Calculated properties

Compound; Case; Functional; Remark; Ta 4f initial-state BE shift from the mean line within the electrode [eV]
TaN(001)/m-HfO2(001)/TaN(001) stack; model's only Ta atom bonded to five N, one Hf and one Ta in the electrode in a stack; PBEsol on r2SCAN geometries; "atoms' shifts narrowly missed their lab check; one small model of the interface; the stack has a lower, rebuilt form"; -0.17